## a-InGaZnO (In:Ga:Zn = 2:2:1), O atom (bonded to 3 Ga; 3.86 Å from the defect) at interstitial H (charge -1; as a hydroxyl; nearest metals Zn at 2.3 Å, Ga at 2.4 Å, Ga at 2.4 Å, In at 2.8 Å and In at 2.9 Å)
r2SCAN meta-GGA results
remark: not checked against measurements; a learned potential made the glass; it may ionize in a larger cell; metals trap two of the electrons, and in HSE06 such forms are almost never as stable as charge +1; without the cell's charged background, about 0.2 eV higher per unit of positive charge; with the core hole its sign may differ
O 1s XPS binding energy shift (initial-state approximation) referenced to the mean of all O sites in the defect-free film: 0.55 eV
initial-state O 1s core-level binding energy shift relative to the same atom in the defect-free structure: -0.34 eV

## fluorine-terminated m-HfO2(-111) with a F surface density of 18.3 nm⁻², ligand transfer F* + TiCl4 → Cl* + TiFCl3, which hands Cl to a top Hf atom (originally bonded to 5 F and 3 O), 1.31 nm² cell
r²SCAN+rVV10 results
remark: not checked against measurements; the ligand ends on another atom; the starting site has a lower form; the surface is metastable, as it has a lower form
ΔE_rxn (separated reactants → separated products): 0.13 eV
energy change on desorption of the gaseous product: 0.52 eV

## wurtzite zinc(II) oxide in P63mc, Se substitutional on O (Se_O), with the pure elements as reservoirs
r²SCAN with HSE06 band edges results
remark: not checked against measurements
formation energy for EF in the middle of the band gap: 2.87 eV
thermodynamically stable charge state at EF = E_VBM + Eg/2: 0.00 e

## gas-phase reaction Hf(nBu)(NMe2)3 → HfH(NMe2)3 + C4H8, C4H8: 1-butene
transition-state theory on ωB97M-V//PBE0-D3(BJ) results
remark: not checked against measurements
log10 of the high-pressure-limit rate constant in s⁻¹ at 200 °C: -2.0
log10 of the high-pressure-limit rate constant in s⁻¹ at 300 °C: 0.6
log10 of the high-pressure-limit rate constant in s⁻¹ at 400 °C: 2.4

## Ga-doped Σ3 (111)[1-10] symmetric tilt grain boundary of fcc Cu, one solute atom per 0.66 nm²
r2SCAN meta-GGA results
remark: not checked against measurements
surface segregation energy from a substitutional site in bulk Cu, solute at its most stable site on either fracture surface (negative if bound): -0.49 eV

## amorphous Al2O3 with 7.2 OH per nm², MoCl5 adsorbed on a full inhibitor layer of butylsilane (bound by SiH3(nBu) + H* → SiC4H11* + H2; 2.7 per nm²), less one molecule per cell,, 1.11 nm² cell, gas at 10 Pa
transition-state theory on r²SCAN+rVV10 results
remark: not checked against measurements; one patch of a glass that a learned potential made; the slab has a lower form; with estimated vibrations
lg θeq for molecular adsorption at 400 °C, with no reactions considered: -5.0

## reaction Rh(hfac)(CO)2(g) + 1/2 BH3(g) → Rh(s) + 1/2 BH2OC(CF3)(CHC(CF3)(O))(g) + 1/2 Hhfac(g) + 2 CO(g), Hhfac: hexafluoroacetylacetone (enol), hfac: hexafluoroacetylacetonate
ωB97M(2) with measured sublimation enthalpies results
remark: the same calculation in ωB97M-V missed its lab check
ΔH_298K for the reaction: -0.07 eV

## amorphous SiO2 after drying, with exposed, strained Si and a free OH coverage of 1.4 per nm², reaction O-H* + SiMe3(NMe2) → O-SiMe3* + HNMe2 (SiMe3(NMe2) = (dimethylamino)trimethylsilane), 1.45 nm² cell, gas at 10 Pa
transition-state theory on r²SCAN+rVV10 results
remark: this method missed its lab check on sticking probabilities; one patch of a glass that a learned potential made; the slab has a lower form; with estimated vibrations
log10 of the site-normalised net rate (s⁻¹) at 150 °C, parallel reactions not considered: -2.5
log10 of the site-normalised net rate (s⁻¹) at 250 °C, parallel reactions not considered: 0.8
log10 of the site-normalised net rate (s⁻¹) at 350 °C, parallel reactions not considered: 1.2
log10 of the site-normalised net rate (s⁻¹) at 450 °C, parallel reactions not considered: 1.0